First-principles data

When cubic BZO (Pm-3m, #221) (cubic perovskite, uniaxial tensile stress along [111], all other stress components zero) is calculated with DFT-r2SCAN, the true tensile stress (at 1% tensile strain) is 2.27 GPa, the true tensile stress (at 2.5% tensile strain) is 5.53 GPa and the true tensile stress (at 5% tensile strain) is 10.7 GPa. When polar orthorhombic (Pca21) Hf0.5Zr0.5O2 with Sr on 6.25% of the cation sites and Nb on 12.5% of the cation sites (σ = 0, Hf13Zr13Nb4Sr2O64 SQS (one configuration), monodomain, direction 1 = longest axis, direction 3 = +P defined from the fluorite structure) is calculated with DFT-r2SCAN (remark: not checked against measurements), the piezoelectric constant d33 is -0.2 pm/V, the piezoelectric constant d31 is -7.8 pm/V, the piezoelectric constant d32 is -4.0 pm/V, the piezoelectric constant d15 is -3.9 pm/V, the piezoelectric constant d24 is 13.3 pm/V and the piezoelectric constant d33,f of a clamped film (along c) is -3.33 pm/V. We ran HSE06 on r2SCAN geometries on interstitially incorporated Cs in amorphous La2O3 (Fermi level in the centre of the gap) (remark: not checked against measurements; a learned potential made the glass; this method may prefer other sites) and found that its most stable charge state is 1 e. We ran DFT-r2SCAN on the zinc blende polymorph of Al0.67Sc0.33N with an anion-site P fraction of 4.17% (zero external stress, random alloy modelled by one Al32Sc16P2N46 SQS) (remark: not checked against measurements) and found that its energy relative to the wurtzite phase is 101.5 meV per formula unit. When Sb_Se defect in a free-standing 1T-ZrSe2 monolayer is calculated with DFT-HSE06 (remark: a further charge may be stable), the highest stable charge is 2 e and the lowest stable charge is -1 e. When P_B at the B core of the 30° Shockley partial dislocation in cubic boron phosphide (F-43m, #216) (Burgers vector 1/6⟨112⟩, line along ⟨110⟩, glide plane (111), core structure: glide set, with its core atoms paired along the line, one defect per 12.8 Å of line) is calculated with HSE06 on r2SCAN geometries (remark: not checked against measurements; includes the potential of a charged line, which depends on the cell), the transition level above the bulk valence band (+2/+1, at the core) is 1.28 eV. When Si_i migration in cubic niobium monocarbide (Fm-3m, #225) is calculated with DFT-r2SCAN, the Bader charge of Si (at the transition state) is 2.27 e, the magnetic moment of Si (at the transition state) is 0 μB, the relaxation volume (at the transition state) is 19.6 Å³, the shortest Si-C distance (at the transition state) is 1.75 Å and the shortest Si-Nb distance (at the transition state) is 2.16 Å. When a substitutional gallium impurity at the germanium site in triclinic Ge4Se3S (P-1, #2) (ordered alloy, 2i site coordinated by 1 S and 2 Se, mean distance 2.53 Å) is calculated with r2SCAN+rVV10 with HSE06 band edges (remark: a charge may not be stable; this method missed its lab check on levels), the zero phonon line (electron capture at charge 0) is 0.98 eV. When a boron–aluminum defect pair (B_Ga–Al_Ga) in wurtzite gallium(III) nitride (charge state +1, Cs symmetry) is calculated with DFT-r2SCAN (remark: further local modes may be missing), the mean distance from B to 3 N neighbours (for the defect's B) is 1.532 Å, the mean distance from Al to 4 N neighbours (for the defect's Al) is 1.881 Å and the net spin moment is 1 μB. When a zirconium–nitrogen defect pair (Zr_Hf–N_O) in polar orthorhombic hafnia (Pca21, #29) (charge +3, at a 3-fold site of O, C1 symmetry, local vibrational mode: the 2nd highest of 2, mainly a stretch of O-N) is calculated with PBEsol at r2SCAN's lattice (remark: its lab check passed, but had no case like this; may lie within the host's longitudinal optical band), the harmonic wavenumber is 812 cm-1. We ran LAK on r2SCAN geometries on an O atom (bonded to 3 Ga and 1 Zn; 2.39 Å from the defect) at an O vacancy holding two H (charge +2; as one H on metal and a hydroxyl; the missing O was bonded to 1 In, 1 Ga and 2 Zn; nearest metals Zn at 1.9 Å, Zn at 2.0 Å, Ga at 2.2 Å, In at 2.4 Å and Ga at 3.5 Å) in amorphous InGaZnO_x (In/Ga/Zn molar ratio 1/4/1) (remark: such values missed their lab check; a learned potential made the glass; the structure isn't a minimum in HSE06) and found that its quadrupole coupling C_Q of ¹⁷O is -1.27 MHz. When an O atom (bonded to 4 In; 1.70 Å from the defect) at an O vacancy (charge +2; the missing O was bonded to 3 In; nearest metals In at 2.0 Å, In at 2.1 Å, In at 2.2 Å, In at 3.4 Å and In at 3.6 Å) in amorphous-phase In2O3 is calculated with HSE06 on r2SCAN geometries (remark: such values missed their lab check; a learned potential made the glass), the quadrupole coupling C_Q of ¹⁷O is -3.13 MHz. We ran r2SCAN-D4//ωB97X-D3(BJ) on the gas-phase protolysis MoH2Cl2 + H2 → MoH3Cl + HCl (remark: the same calculation in ωB97M-V missed its lab check on transition metals' reaction enthalpies) and found that its reaction enthalpy at 298 K is 147.4 kJ/mol. When the reaction Ni(CH2CHCH2)(Cp)* → Ni(cyclo[CCHCHCHCH])(CH2CHCH2)* + H* on Ni/Si-terminated NiSi(111) precovered with 2.6 H per nm² (1.16 nm² of surface per periodic cell) is calculated with harmonic transition-state theory on optB88-vdW//rev-vdW-DF2 (remark: the same calculation in rev-vdW-DF2 missed its lab check on clean surfaces' barriers; the layer rearranges into a higher form than its reference, and a lower one may exist; any barrier to entering the layer is left out; may be too fast, as any rise to the separated fragments isn't counted), the log10 of the reaction probability per collision from the gas (300 °C, if the layer doesn't block it) is -0.9. When an isolated Fe adatom on Cu(100) is calculated with RPBE (remark: the same calculation in r2SCAN+rVV10 missed its lab check on barriers), the hopping diffusion barrier in the easiest direction is 0.524 eV and the barrier for exchange with a surface atom is 0.612 eV. We ran DFT-HSE06 on interstitial O near the interface of Hf0.5Zr0.5O2/SiO2 on Si(001) (1.9 Å into the amorphous Hf0.5Zr0.5O2 from interface 3, the second interface of SiO2 with Hf0.5Zr0.5O2, bonded to 1 Hf + 1 O + 1 Zr at charge 0, bonded to 1 Hf + 1 Zr at charge -2) (remark: one site in one model; one charge is only metastable; includes a wider rearrangement of the stack; the defect moves or rebonds away from this site; not converged with the cell's size; its depth differs with its charge; this method missed its lab check) and found that its transition level above valence band of Si (0/-2) is -1.62 eV, its transition level below conduction band of Si (0/-2) is 2.75 eV, its transition level above valence band of amorphous Hf0.5Zr0.5O2 (0/-2) is 1.64 eV, its transition level below conduction band of amorphous Hf0.5Zr0.5O2 (0/-2) is 3.67 eV, its transition level above valence band of amorphous SiO2 (0/-2) is 2.24 eV and its transition level below conduction band of amorphous SiO2 (0/-2) is 5.23 eV. We ran optB88-vdW//rev-vdW-DF2 on the reaction AlH(N(CH3)2)2* → Al(N(CH3)2)2* + H* on Al-terminated Ni2Al3(10-11) (remark: this method puts whole depositions too far uphill) and found that its reaction energy (each species adsorbed separately) is 0.42 eV. We ran rev-vdW-DF2 on the reaction HCOOH* → CHOH* + O* on Ru(0001) precovered with 9.8 O per nm² (1.02 nm² cell) (remark: not checked against measurements) and found that its reaction energy (each species adsorbed separately) is 0.58 eV. When 1L-GeSe in the SnS-type phase (relaxed from an initially polar configuration at a biaxial strain of -4%) is calculated with DFT-r2SCAN (remark: not checked against measurements; the polarization's branch is taken from another method; another form is lower than the polar one), the in-plane 2D polarization is 539 pC/m and the effective charge of a metal atom over its polar displacement is 5.2 e. When a substitutional tungsten impurity at the molybdenum site in hexagonal molybdenum phosphide (P-6m2, #187) is calculated with optB86b-vdW on r2SCAN geometries (remark: not checked against measurements), the solution energy (against bulk W and bulk Mo) is 0.50 eV. We ran r2SCAN+rVV10 on the band of the antisymmetric N-H stretch of weakly hydrogen-bonded NH2 bonded to Al (2 modes per cell) at the reacting site after the step N-H* + N-Hf(NH2)3* → (N)2Hf(NH2)2* + NH3 (earlier: HfCl4 binds at N-H and loses Cl as HCl, then NH3 replaces the grafted group's Cl with NH2, releasing HCl (three times)) on (10-10) face of AlN whose topmost Al atoms each carry one NH2 and whose topmost N atoms each carry one H (cell covering 0.9 square nanometres) (remark: the product may have lower forms) and found that its mean length of the stretching bonds is 1.012 Å, its Cartesian force constant between the bond's two atoms (along the bond) is 41.6 eV/Å² and its hydrogen-bond length from H to N is 2.43 Å. When C_Ga at the Ga core of the vacancy-type Frank partial dislocation in cubic gallium(III) arsenide (F-43m, #216) (b = 1/3⟨111⟩, line direction ⟨110⟩, stacking fault on (111), lowest-energy core structure found, one defect per 16.0 Å of dislocation line) is calculated with DFT-r2SCAN, the distance from C to its nearest atom (at the core, charge -1) is 2.03 Å, the Löwdin charge of C (at the core, charge -1) is -0.61 e, the distance of its best site from the core's centre (charge -1) is 1.1 Å and the excess Voronoi volume of its best site in the clean core (charge -1) is 9.4 %. We ran BEEF-vdW + harmonic transition-state theory on rescaled rev-vdW-DF2 geometries and vibrations on inward diffusive transport of Cl at the mixed Al–Rh termination of RhAl(110) (1.3 Cl atoms/nm², from the most stable surface site to the most stable site 2.15–4.3 Å below the surface) (remark: not checked against measurements; the saddle leads to a state with a displaced host atom) and found that its log10 of the rate constant in s⁻¹ (200 °C) is -75.6, its log10 of the rate constant in s⁻¹ (300 °C) is -60.3 and its log10 of the rate constant in s⁻¹ (400 °C) is -49.6. When a cobalt substitutional in diamond-cubic germanium (Fd-3m, #227) (at the measured lattice, charge 0, spin 1/2, about C3v symmetry, nucleus: Ge with 4 Ge at 2.44 to 2.45 Å, 6.17 Å from the atom with the most spin, mean of 3 alike) is calculated with PBEsol on HSE06 geometries (remark: another electronic state than HSE06's; may be spin-contaminated), the net spin on the atom (in its Voronoi cell) is 0.014 electrons. When a Ga DB backed by three N atoms near the interface of SiO2 with the polar faces of Al0.25Ga0.75N (0.6 Å into the Al0.25Ga0.75N from interface 1, the metal face, (0001), of Al0.25Ga0.75N against SiO2, total charge 0, reaction: among the atoms of Ga• + HCl, a step that breaks Ga-Cl, Ga-H, Ga-O and Cl-H and forms Al-Cl and O-H) is calculated with RPBE + transition-state theory with a kT/h prefactor (remark: one path at one site in one model; a more direct path may be much lower; may include a change elsewhere in the stack; not checked against measurements), the log10 of the zero-point-corrected reverse rate per second (at 125 °C) is 1.1 and the log10 of the zero-point-corrected reverse rate per second (at 400 °C) is 6.2. We ran rev-vdW-DF2//r2SCAN+rVV10 on the etch step NF3(g) → F (on 2 Zn) + NF2 (on 1 O) (NF3 breaking its N-F bond) on pristine amorphous InGaZnO4 (computational cell spanning 1.16 nm² in the surface plane) (remark: not checked against measurements; one patch of a glass that a learned potential made) and found that its adsorption energy before reaction (negative if bound) is -0.33 eV and its reaction energy (from the separated reactants to the product) is -1.74 eV. When *CH3C(CH)C(CH)CH3 → *CH3C(C)C(CH)CH3 + *H on the Al/Ru-terminated RuAl(110) facet is calculated with rev-vdW-DF2, the C-H distance in the transition state (breaking bond) is 1.52 Å, the magnitude of the transition state's imaginary frequency (rigid slab) is 745 cm-1, the net Bader charge on the adsorbate in the transition state is -1.35 e and the zero-point correction to the forward barrier is -0.10 eV. When the P-4m2 phase of InAlP2 with tin substituted for 3.12% of its aluminum atoms (3.4×10²⁰ dopants per cm³) (atomically ordered alloy, neutral dopants on a regular lattice, r2SCAN cell of the dopant-free crystal, SOC off) is calculated with LAK on r2SCAN geometries (remark: not checked against measurements; one dopant per cell can't show mixed charge states), the number of free carriers per dopant in the host's bands is 0.00. When a vacancy–sulfur defect pair (V_B–S_N) in c-boron nitride (charge -2, atom: N with 3 B at 1.47 Å, 1.7 Å from the defect) is calculated with r2SCAN ΔSCF (remark: such values missed their lab check), the core-level N 1s binding-energy shift (relative to the perfect crystal) is -3.54 eV, the initial-state part of the N 1s shift (relative to the perfect crystal) is -3.63 eV and the final-state (screening) part of the N 1s shift (relative to the perfect crystal) is 0.09 eV. We ran HSE06 on r2SCAN geometries on a Ga atom (bonded to 4 O; to 5 O without the defect; 2.93 Å from the defect) at interstitial H (charge +1; as a hydroxyl; nearest metals Ga at 2.4 Å, Ga at 2.6 Å, Ga at 2.9 Å, Ga at 2.9 Å and In at 3.1 Å) in indium gallium oxide (amorphous, 1 In per 5 Ga) (remark: such values missed their lab check; a learned potential made the glass; includes a lasting rearrangement of the glass) and found that its quadrupole coupling C_Q of ⁷¹Ga is 23.8 MHz. We ran HSE06 ΔSCF on an O atom (bonded to 2 Al at 1.88 to 1.93 Å and 1 Ge at 1.89 Å; 3.4 Å from the defect's centre; 1.2 Å into the amorphous Al2O3 from the interface) at a Ge dangling bond (backed by three Ge) with N in place of the Ge (charge 0; 1.1 Å into the Ge from the interface) in a stack of Al2O3 film on the Ge(001) substrate (remark: atoms' shifts narrowly missed their lab check; one small model of the interface) and found that its core-level O 1s binding-energy shift (relative to the same atom without the defect) is -0.15 eV. We ran ωB97M-V//ωB97X-D3(BJ) on the protolysis reaction MoBr4(g) + CH3CH(CH3)OH(g) → Mo(CH3CH(CH3)O)Br3(g) + HBr(g) and found that its Eckart tunneling factor at the highest transition state (100 °C) is 1, its Eckart tunneling factor at the highest transition state (200 °C) is 1, its Eckart tunneling factor at the highest transition state (300 °C) is 1 and its Eckart tunneling factor at the highest transition state (400 °C) is 1.